Computed values

Si(110)-H surface (one H on each top Si atom) at an adsorbed HCl coverage of 4.8 per nm², in-plane supercell area: 1.25 nm2 by r²SCAN+rVV10 (remark: a rebuilt layer, which a real surface needn't reach; from a provisional projection) → mean H-Si ICOHP for added hydrogen bonded to 1 Si -6.08 eV, mean BO(H–Si) by ICOBI, added H bonded to 1 Si 0.92